transition-state theory on r2SCAN+rVV10 (no better than guessing on published processes) predicts that the initial uptake of (ethylcyclopentadienyl)(pyrrolyl)ruthenium after the inhibitor (dimethylamino)trimethylsilane (100 Pa; a full layer wherever it stays) on bare Cu(111) versus methylated amorphous SiO2 (a model of SiOCH), with 2.8 Si-CH3 and 1.4 OH per nm² (precursor at 10 Pa) (remark: this method missed its lab check on sticking probabilities; first steps on ideal surfaces, not a film's selectivity; one patch of a glass that a learned potential made; the slab may have a lower form; this approach missed its lab check on selectivity; uptake on Cu(111) may be too high; uptake on SiOCH is rough) has a log10 of the uptake rate on Cu(111) over that on SiOCH (150 °C) of 18.7 and a log10 of the uptake rate on Cu(111) over that on SiOCH (350 °C) of 9.7.